Computed values

r2SCAN meta-GGA gives the asymmetric 44.4° grain boundary (1 -11 5)/(-1 -1 1) (Σ21) in fcc Rh (remark: not checked against measurements) an interfacial energy of the grain boundary of 1.48 J m-2.
r2SCAN meta-GGA predicts that an O atom (bonded to 1 In and 2 Ga; 2.28 Å from the defect) at an O vacancy (charge 0; the missing O was bonded to 2 In, 1 Ga and 1 Zn; nearest metals Ga at 1.5 Å, Zn at 1.8 Å, In at 2.0 Å, In at 2.5 Å and Zn at 3.3 Å) in amorphous InGaZnO₄ cooled from the melt at 3 K/ps (remark: not checked against measurements; a learned potential made the glass; with the core hole its sign may differ) has an O 1s binding energy shift in the initial-state approximation, relative to the O mean in the pristine film of -0.18 eV and an initial-state chemical shift of the O 1s XPS binding energy from the same atom's defect-free value of -0.01 eV.
transition-state theory on HSE06-D3(BJ)//r2SCAN+rVV10 with a ωB97M-V cluster correction gives the reaction SiCl4(g) → SiCl3* + Cl* (dissociative adsorption) at the two atoms of one dimer (bare Ge and bare Ge) on otherwise H-passivated Ge(001)-2×1 surface (A = 2.56 nm² per surface cell) (remark: r2SCAN+rVV10 missed its lab check on barriers) a log10(rate/s⁻¹) per free site from the gas at 1 Torr, 300 °C of 0.6, a log10(rate/s⁻¹) per free site from the gas at 1 Torr, 400 °C of 0.8, a log10(rate/s⁻¹) per free site from the gas at 1 Torr, 500 °C of 0.9, a log10 of the rate constant in s⁻¹ from the adsorbed state at 300 °C of 6.7, a log10 of the rate constant in s⁻¹ from the adsorbed state at 400 °C of 7.5 and a log10 of the rate constant in s⁻¹ from the adsorbed state at 500 °C of 8.1.
RPBE on r2SCAN+rVV10 geometries gives Pd adatom on a free-standing InSe monolayer containing a single top-layer Se vacancy (remark: the same calculation in r2SCAN+rVV10 missed its lab check) an adsorption energy at the most stable site, relative to the isolated atom (positive = bound) of 3.87 eV and a transition-state energy for penetration relative to the free atom of -1.68 eV.